Simulation summary

| Formula | System | Functional | Remark | Mo 3d5/2 binding energy (referenced to the Fermi level, calibrated to one measured line) [eV] | E_B(Mo 3d5/2) − E_B(substrate Mo 3d5/2) [eV] |
|---|---|---|---|---|---|
| clean Mo(110) | surface Mo atom (bonded to 10 Mo, and to 2 C and Mg of the adsorbate; 0.1 Å above the adsorbate-free surface's top heavy atom; one of 2 alike) beside intact adsorbed MgCp2, adsorbed at a surface density of 0.89 × 10¹⁴ per cm² | RPBE ΔSCF on r2SCAN+rVV10 geometries | its lab check passed, but had no case like this; partly dissociated, with a bond stretched by over 18% | 227.79 | -0.10 |